a-SiO2 surface at a coverage of 4.1 Si-CH3 nm⁻², etch step (*O)3Si(CH3) + HF(g) + NH3(g) → (*O)3SiF + CH4(g) + NH3(g) (HF replacing CH3, with NH3 as the proton's relay), at the Si that starts bonded to O at 1.61, O at 1.64, O at 1.66 and C at 1.84 Å, whose 1.84 Å bond breaks, 1.45 nm² cell by RPBE//r2SCAN+rVV10 (remark: r2SCAN+rVV10 missed its lab check on barriers; a higher saddle may lie on the way; may include the release of crowding strain; one patch of a glass that a learned potential made; one site of one small amorphous model; the saddle covers only a later part of the step; the saddle covers only part of the step) => reverse barrier height measured from the adsorbed product state 2.92 eV
monoclinic hafnia, N_O–H_i pair, charge +1, spin 1/2, on the O site with 3 Hf at a mean 2.08 Å, about C1 symmetry, nucleus: O with 3 Hf at 2.05 to 2.16 Å, 2.5 Å from the atom with the most spin by PBEsol on HSE06 geometries (remark: this charge is never the stable one) => isotropic ¹⁷O HFCC -15.6 MHz, uniaxial hyperfine constant b of the oxygen-17 nucleus (A∥ = a + 2b) -21.3 MHz, integrated spin magnetization in the atom's Voronoi volume 0.136 electrons
Cu (space group Fm-3m), solute Ru on the (100) surface, unreconstructed, with the step along [011], on the vicinal (9 -1 1) surface with terraces 11.4 Å wide, one Ru per 7.6 Å of step, with Ru in place of a top-layer Cu atom at the step's foot by DFT-PBEsol => local magnetic moment on Ru 0.0 μ_B
COOH adsorbed on Si-terminated tetragonal MoSi2(112) by optB88-vdW//rev-vdW-DF2 (remark: the same calculation in rev-vdW-DF2 missed its lab check) => E_form (ref. H2O(g), CH4(g), H2(g)) 1.39 eV
gas-phase ion-pair formation e⁻ + SiEtF2 → SiF2⁻ + C2H5⁺ + e⁻ by B2GP-PLYP-D3(BJ)//ωB97X-D3(BJ) (remark: not checked against measurements) => E_th (thermochemical, 0 K) 9.45 eV
low-k organosilicate glass (SiCOH) with a 1:3 CH3:Si ratio (Si30C10O55H30 supercell), reaction Si-CH3 + HF → Si-F + CH4 of one molecule with one Si-CH3 bond, at one 1.83 Å bond picked for a low product, with the attacked Si bonded to 3 O and 1 C, and the leaving C to 3 H and 1 Si at angles of 110°, 111° and 112° to the bond by r2SCAN+rVV10 (remark: this method missed its lab check on reaction energies; the glass is a bond-switching model) => reaction Gibbs energy including by-product desorption to the gas phase at 25 °C and 1 bar of each gas -1.61 eV, reaction Gibbs energy including by-product desorption to the gas phase at 400 °C and 1 bar of each gas -1.57 eV, reaction Gibbs energy including by-product desorption to the gas phase at 900 °C and 1 bar of each gas -1.49 eV
tungsten (space group Im-3m, #229), Be_W at the (112) CTB by DFT-r2SCAN (remark: not checked against measurements) => segregation energy at the site closest to the fault plane (negative = bound) 0.215 eV, E_seg at the most stable site near the fault, negative for binding -0.348 eV
gas-phase dissociation V(vinyl)Cl3⁺ (rearranged) → V(vinyl)Cl2 + Cl⁺ by ωB97M-V//ωB97X-D3(BJ) (remark: not checked against measurements; unsure, as CCSD(T) disagrees) => 0 K dissociation energy 7.65 eV
layer of adsorbed methylcyclopentadienyl on Pt(111), 1.69 nm² cell by rev-vdW-DF2 (remark: not checked against measurements) => mean energy of formation per adsorbate from CH4(g) and H2(g) at 0.6 per nm² 4.28 eV, mean energy of formation per adsorbate from CH4(g) and H2(g) at 1.2 per nm² 4.44 eV, mean energy of formation per adsorbate from CH4(g) and H2(g) at 1.8 per nm² 4.49 eV, mean energy of formation per adsorbate from CH4(g) and H2(g) at 2.4 per nm² 4.60 eV, mean energy of formation per adsorbate from CH4(g) and H2(g) at 3.0 per nm² 5.13 eV, mean energy of formation per adsorbate from CH4(g) and H2(g) at 4.1 per nm² 5.82 eV
[Cu(NH3)3(OH)]+ in water, square planar, doublet by ωB97M-V/SMD//B3LYP-D4 with no outer waters => HOMO level -9.322 eV, LUMO energy level (E_LUMO, potentially a diffuse state) 0.065 eV, ΔE_solv (continuum model) -318.6 kJ/mol, μ (center-of-mass origin) 10.11 D
hexagonal lanthana, H_i–H_i pair, charge -1, spin 1/2, about C2 symmetry, nucleus: La with 7 O at 2.35 to 2.87 Å and 1 H at 2.66 Å, 4.78 Å from the atom with the most spin, mean of 2 alike by DD-PBE0 on HSE06 geometries (remark: this charge is never the stable one; the isotropic part lacks core polarization) => isotropic HFCC for lanthanum-139 21.7 MHz, anisotropic HF constant b of ¹³⁹La (defined by A∥ = a + 2b) 3.23 MHz
bare RuAl(110) surface, Cl atom (bonded to Al, and to Ru of the surface; one of 2 alike) of intact adsorbed AlMeCl2, coverage 1.00 per nm² by PBEsol ΔSCF on r2SCAN+rVV10 geometries (remark: its lab check passed, but had no case like this; at best metastable, as a reacted form is lower) => Cl 2p3/2 binding energy (referenced to the Fermi level, calibrated to one measured line) 198.81 eV
isolated Co atom on a suspended pristine 1T-HfSe2 monolayer, where it lands by r2SCAN+rVV10 => Bader partial charge of cobalt 0.40 e, d_min(Co–Se) 2.32 angstrom, d_min(Co–Hf) 2.88 angstrom
Mo (space group Im-3m), free-standing 0.91 nm thick (111) film, 10 atomic layers by PBEsol on rescaled r2SCAN geometries => N(E_F) 0.788 states/(eV atom)
atomistic model 2 of GeO2 on the (001) surface of germanium, Ge atom (bonded to 4 O at 1.72 to 1.77 Å; 5.0 Å into the amorphous GeO2 from the interface) in a stack by DFT-HSE06 (remark: one small model of the interface) => ground-state intrinsic atomic orbital (IAO) charge on the germanium atom 1.65 e
β-Si3N4(0001) with a mixed termination of 6.0 NH2 nm⁻² and 6.0 NH nm⁻², etch step (*N)2(*NH)Zr(NH2) + HCl(g) → (*N)2(*NH)ZrCl + NH3(g) (HCl replacing NH2; Zr in place of the reacting Si atom; the site also has a dative bond to *NH), 1.50 nm² cell by transition-state theory on RPBE//r2SCAN+rVV10 (remark: r2SCAN+rVV10 missed its lab check on barriers; a barrierless path may exist; a higher saddle may lie on the way; the products lie above the transition state; the saddle covers only a later part of the step; the saddle may be that of another motion) => decadic logarithm of the rate coefficient in s⁻¹ for passage over the barrier from the path's initial configuration at 25 °C 9.9, decadic logarithm of the rate coefficient in s⁻¹ for passage over the barrier from the path's initial configuration at 250 °C 11.2, decadic logarithm of the rate coefficient in s⁻¹ for passage over the barrier from the path's initial configuration at 600 °C 11.9
near-interfacial V_O in an amorphous HfO2/InGa3Zn2O8 bilayer, both layers amorphous, 1.0 Å into the amorphous HfO2 from interface 1, total charge +2, reaction: H in the O vacancy + H on a nearby anion → the vacancy + H2 by DFT-r2SCAN (remark: one path at one site in one model; the H2 is bound to the site; not checked against measurements) => reverse barrier 0.04 eV
H interstitial in amorphous In-Ga-Zn-O (In:Ga:Zn = 1:3:2), 168-atom sample no. 8, Fermi level at the conduction band minimum, against ½H2 by DD-PBE0 (remark: a learned potential made the glass; not checked against measurements) => formation energy E^f[X^q] of the lowest-energy site, q = +1 -0.25 eV, minimum E_form over sites (q = -1, non-hydride structures omitted at q = -1) -0.10 eV
SiBrCl2* → SiCl2* + Br* on the Si-terminated NbSi2(10-12) surface by RPBE//rev-vdW-DF2 (remark: not checked against measurements) => reaction energy E_rxn, non-interacting separate adsorbates -0.46 eV
Al(N(CH3)2)3I* → Al(N(CH3)2)3* + I* on the Al-terminated Al3Ti(110) surface by RPBE//rev-vdW-DF2 => intrinsic activation energy of the surface step, from the adsorbed reactant 0.43 eV
Se-site OH substitutional in a freestanding trigonal-prismatic (2H) WSe2 monolayer by r2SCAN+rVV10 (remark: a lower bound, as the guest's own compounds aren't counted; not checked against measurements) => formation energy in the neutral charge state in the W-rich limit, with O and H referenced to gas-phase O2 and H2, respectively -1.12 eV, formation energy in the neutral charge state in the Se-rich limit, with O and H referenced to gas-phase O2 and H2, respectively -0.31 eV
gas-phase dissociative electron attachment e⁻ + MoCl4(OEt) → MoCl4 + OEt⁻ by PBE0-D3(BJ)//ωB97X-D3(BJ) (remark: not checked against measurements) => E_th (thermochemical, 0 K) 0.70 eV
OH-containing amorphous SiO2 (OH/Si molar ratio 1/6, cell composition Si36O75H6), one Ne atom, at one cell's bottleneck, in a ring of 12 Si and 12 O atoms, centred 2.45 Å from the nearest atom of the undisturbed glass, closest contact Ne to O 2.58 Å by r2SCAN on r2SCAN+rVV10 geometries (remark: not checked against measurements; the glass is a bond-switching model) => bottleneck energy of the easiest permeation path through the glass, relative to the permeant in vacuum 0.12 eV, migration energy E_m (deepest site to the peak of the lowest-barrier path across the glass) 0.19 eV
gaseous GaO, name: gallium monoxide by binary-encounter-Bethe (BEB) theory on Hartree-Fock orbitals with an ωB97M-V threshold (remark: not checked against measurements) => total ionization cross section at an incident electron energy of 100 eV 4.09 Å², total ionization cross section at an incident electron energy of 200 eV 3.53 Å², total ionization cross section at an incident electron energy of 500 eV 2.34 Å², total ionization cross section at an incident electron energy of 1000 eV 1.53 Å²
the gas-phase dissociative ionization e⁻ + 1,4-C6H4F2 → C6H4F⁺ (SMILES Fc1cc[c]cc1) + F + 2 e⁻, parent molecule: 1,4-difluorobenzene by B2GP-PLYP-D3(BJ)//ωB97X-D3(BJ) (remark: this method's mean absolute error is over its lab check's limit) => E_th (thermochemical, 0 K) 13.92 eV
organosilica glass (SiCOH) with equimolar CH3 and Si (model composition Si22C22O33H66), reaction Si-CH3 + HF → Si-F + CH4 of one molecule with one Si-CH3 bond, at one 1.86 Å bond picked for a low transition state, with the attacked Si bonded to 2 O and 2 C, and the leaving C to 3 H and 1 Si at angles of 110°, 111° and 112° to the bond by PBE0-D3(BJ) on r2SCAN+rVV10 geometries (remark: not checked against measurements; the glass is a bond-switching model) => energy of the molecular precursor state relative to the gas-phase molecule plus the empty glass -0.45 eV
a-InGaZnO (In:Ga:Zn = 3:2:1), In atom (neighbours O at 2.04, 2.05, 2.12 and 2.34 Å; nearest metal Ga at 3.15 Å; 2.19 Å from the defect) at an O vacancy (charge +1; the missing O was bonded to 2 In and 2 Ga; nearest metals Ga at 1.8 Å, Ga at 1.9 Å, In at 2.2 Å, In at 2.4 Å and Ga at 3.5 Å) by HSE06 on r2SCAN geometries (remark: a learned potential made the glass; this form is never the stable one in HSE06) => N_s↑ − N_s↓ in the atom's PAW sphere -0.001 electrons, p-orbital spin population in the atom's PAW sphere 0.000 electrons, n_d↑ − n_d↓ in the atom's PAW sphere 0.002 electrons
gas-phase reaction MoCl5 + H2O → MoCl4(OH) + HCl by PBE0-D3(BJ) (remark: not checked against measurements) => ΔH_298K for the reaction 1.1 kJ/mol, entropy of reaction, ΔS_rxn (T = 298 K, P = 1 bar) 11 J/(mol K)
amorphous solid Rh80N20, melt-quenched by DFT-PBEsol (remark: some light atoms bonded to each other; a learned potential made the glass) => typical N–N NN distance 2.96 angstrom, typical N-to-nearest-Rh distance 1.91 angstrom, typical Rh–Rh NN distance 2.58 angstrom
InGaZnO4 with an amorphous structure, Zn atom (bonded to 4 O; 2.52 Å from the defect) at interstitial H (charge -1; as H on metal; nearest metals Zn at 1.6 Å, In at 2.0 Å, Zn at 2.5 Å, Zn at 2.5 Å and Ga at 3.0 Å) by DFT-r2SCAN (remark: not checked against measurements; a learned potential made the glass; usually not the lowest form at this charge; without the cell's charged background, about 0.2 eV higher per unit of positive charge; with the core hole its sign may differ) => initial-state Zn 1s core-level shift (CLS) from the mean Zn binding energy in the defect-free film -0.63 eV, Zn 1s BE shift (initial state only, same atom, defective minus pristine) -0.40 eV
CoSi2(111) without adsorbates, its outer trilayer consisting of one Co plane between two Si planes, O atom (in C2H3O; bonded to C, and to Si of the surface) of reacted acetic acid (split into C2H3O (on Co and Si) and OH (on Si)), coverage 0.91 per nm² by r2SCAN ΔSCF on r2SCAN+rVV10 geometries (remark: its lab check passed, but had no case like this; other products may be lower) => O 1s binding energy (referenced to the Fermi level, calibrated to one measured line) 531.72 eV
m-zirconium dioxide, Ti_Zr center by r2SCAN with HSE06 band edges (remark: a charge may not be stable; a further charge may be stable; this method missed its lab check) => lowest charge state that is stable -2 e